First-principles data

| Compound | Space group | Case | Method | Remark | E_vac − E_VBM [eV] |
|---|---|---|---|---|---|
| ordered Mg₀.₈₇₅Zn₀.₁₂₅Sc₂O₄(100) surface | P-43m, #215 | - | r2SCAN | - | 5.66 |
| Na2Al2O(BO3)2 | P-31c | (0001) surface | r2SCAN | - | 5.50 |
| strontium zirconium selenide (SrZrSe₃) | Pnma, #62 | (101) surface plane | r²SCAN+rVV10 | - | 5.57 |
| Ga₂Ti₂O₇(10-1) surface | P2/m, #10 | - | r2SCAN | - | 7.15 |
| LiBe₄P₃(0001) surface | R-3m, #166 | - | r2SCAN | - | 3.01 |
| zinc titanium nitride (ZnTiN₂) | R-3m, #166 | (10-14) surface plane | r2SCAN | - | 4.55 |
| KLi₂BN₂(101) surface | I4/mmm, #139 | - | r2SCAN | - | 2.34 |
| Ga2GeS | I-42d | (110) surface | r2SCAN | - | 5.13 |
| HgCdS2 | P-4m2 | (001) surface | r²SCAN+rVV10 | - | 5.99 |
| Ca₃InP₃(100) surface | Pnma, #62 | - | r2SCAN | - | 3.56 |
| Hg₃BeTe₄(100) surface | P-43m, #215 | - | r²SCAN+rVV10 | - | 5.23 |
| ordered Cs₀.₅K₀.₅ClO₄(001) surface | P2₁/m, #11 | - | r2SCAN | - | 7.74 |
| ε-silver vanadium oxide(100) surface | C2/m, #12 | - | r2SCAN | - | 6.65 |
| cation-ordered wurtzite Zn₃WN₄(010) surface | - | - | r2SCAN | - | 5.57 |
| MgGe₂O₅(110) surface | Cmcm, #63 | - | r2SCAN | - | 7.12 |
| RbLiZn₂O₃(100) surface | P4₂/mnm, #136 | - | r²SCAN+rVV10 | - | 4.33 |
| TiSnO₄(110) surface | P-42₁m, #113 | - | r²SCAN+U | - | 7.90 |
| Pd₂Se₃(001) surface | Pmmn, #59 | - | r²SCAN+rVV10 | - | 4.88 |
| cadmium germanium nitride (CdGeN₂) | Pmc2₁, #26 | (010) surface plane | r2SCAN | - | 4.68 |
| Nd₈Cr₇RuO₂₄(201) surface | P-1, #2 | - | r²SCAN+U | 4f levels left out | 4.62 |
| Sc₂O₂(SO₃) | P2₁/c, #14 | (100) surface plane | r2SCAN | - | 7.15 |
| KSr2Si4O10F | P21/c | (100) surface | r2SCAN | - | 6.51 |
| arsenopyrite-type RhP2 | P21/c | (100) surface | r2SCAN | - | 5.42 |
| Bi₁₂CoIn₃O₂₈(30-1) surface | C2, #5 | no spin | r2SCAN | - | 5.91 |
| Cu₂MgGeTe₄(001) surface | I-42m, #121 | - | r2SCAN | - | 4.90 |
| rock-salt calcium selenide(100) surface | - | - | r²SCAN+rVV10 | - | 5.01 |
| Al₄(P₂S₆)₃(001) surface | C2, #5 | - | r²SCAN+rVV10 | - | 6.48 |
| TlAlSiO₄(010) surface | P2₁/c, #14 | - | r²SCAN+rVV10 | - | 6.71 |
| K3BiTe3 | P213 | (100) surface | r²SCAN+rVV10 | - | 4.41 |
| TiGe₄O₁₀(112) surface | P-1, #2 | - | r2SCAN | - | 8.01 |
| CaHo₂Te₂Se₂(111) surface | P2/m, #10 | - | r²SCAN+rVV10 | 4f levels left out | 5.38 |
| gallium sesquisulfide (Ga₂S₃) | R-3m, #166 | (0001) surface plane | r²SCAN+rVV10 | - | 6.87 |